Calculated properties

AgGaSbCl (R3m), (112̄0) slab, t_film = 6.5 Å
functional: PBE
γ_surf: 0.23 J m-2

θ-aluminium oxide (C2/m), (001) slab, t_film = 5.5 Å
functional: PBE
ionization potential: 6.54 eV

GaP, (110) film, about 12 Å thick
functional: PBEsol
ionization potential: 5.36 eV

Mo₄S₅Se₃ (Pm)
functional: PBE+D3(BJ)
average distance d_avg from Se to the 3 nearest atoms: 2.520 Å

In2AsSb (P3m1)
functional: PBE
ΔEf: -0.16 eV atom⁻¹

tin(IV) sulfide (I4̄2d), (110) slab, t_film = 7.8 Å
functional: PBEsol
ionization potential: 6.48 eV
lab value: SnS2 (P-3m1): ionisation energy 6.54 eV

niobium(V) oxychloride (P4̄2₁m), nitrogen dopant on an oxygen site (NO), x_N = 25%
functional: rev-vdW-DF2
net spin magnetic moment per cell: 0.999 μB
maximum spin magnetic moment on a single atom: 0.568 μB

Ga₂TeSe (P3m1), neutral gallium antisite on the tellurium site (GaTe) (site 1 of 2), supercell size: 32 atoms
functional: PBE+D3(BJ)
mean outward NN displacement Δr around the defect: 0.030 Å
maximum host-atom displacement: 0.085 Å

hafnium disulphide, two-dimensional crystal
functional: optB88-vdW
calculated band gap Eg: 1.26 eV

Mo₂TeSSe₂, two-dimensional crystal
functional: LDA
remark: doubtful: it includes the strain energy of another functional's geometry
alloy formation energy referenced to the corresponding MoSSe and MoTeSe sheets: -0.691 meV atom⁻¹

ScAlPb₄Nb₂O₁₂ (Amm2)
functional: TPSS
hole effective mass (harmonic mean over directions): 0.512 m0

AlGaAsSb (Pm)
functional: PET-MAD-S 1.6 (machine-learned potential)
mixing enthalpy with respect to P3m1 Ga₂AsSb and P3m1 Al₂AsSb: 3.453 meV atom⁻¹